Computed values

Cl:Si0.5Ge0.5(100)-2×1 with one terminal Cl on each of the two atoms of every dimer, one impact of a neutral 15 eV Ar atom, impinging along the normal, aimed 0.1 Å from the highest Si, with the line 0.64 Å from an Cl atom 1.9 Å over the top and 0.10 Å from an Si atom in the top level, surface at 0 K, at maximum projectile force; r2SCAN+rVV10 on r2SCAN geometries (remark: not checked against measurements; one trajectory, not a mean); potential energy (relative to the slab at rest and the projectile far away): 7.14 eV
polar o-Hf0.5Zr0.5O2 co-doped on the cation sublattice with Ba (6.25%) and W (6.25%), stress-free, single Hf14Zr14Ba2W2O64 special quasirandom structure, collective polarization reversal through the nonpolar tetragonal intermediate; r2SCAN (remark: not checked against measurements; the tetragonal structure is distorted); switching barrier: 5.7 meV per formula unit; energy of the reversed state relative to the start, with the dopants left in place: -21.8 meV per formula unit; spontaneous polarization (half the charge switched along c): 36.1 μC/cm²
α-Al2O3 in R-3c, As on O's site, neutral, 1 unpaired electron, 1e20 defects/cm³; PBEsol (partly with r2SCAN force constants) + T-matrix and Boltzmann transport (remark: the same calculation in r2SCAN missed its lab check; leaves out scattering by the defect's spin or reorientation); mean phonon-defect scattering rate from the force-constant change alone (2 THz): 2.5 ns⁻¹; mean phonon-defect scattering rate from the force-constant change alone (3 THz): 18 ns⁻¹; mean phonon-defect scattering rate from the force-constant change alone (4 THz): 150 ns⁻¹; mean phonon-defect scattering rate from the force-constant change alone (6 THz): 220 ns⁻¹; mean phonon-defect scattering rate from the force-constant change alone (8 THz): 190 ns⁻¹; mean phonon-defect scattering rate from the force-constant change alone (12 THz): 210 ns⁻¹
amorphous indium gallium zinc oxide with an atomic ratio of In:Ga:Zn = 3:2:1, O atom (neighbours In at 2.18 Å (which has 5 O), In at 2.26 Å (6 O), In at 2.28 Å (6 O), In at 2.32 Å (5 O); 2.53 Å from the defect) at an O vacancy (charge +2; the missing O was bonded to 4 In; nearest metals In at 2.3 Å, In at 2.4 Å, In at 2.6 Å, In at 2.7 Å and Ga at 3.3 Å); LAK ΔSCF on r2SCAN geometries (remark: not checked against measurements; a learned potential made the glass; the structure isn't a minimum in HSE06; without the cell's charged background, about 0.2 eV higher per unit of positive charge); core-level O 1s binding-energy shift (relative to its element's mean in the defect-free film): -0.24 eV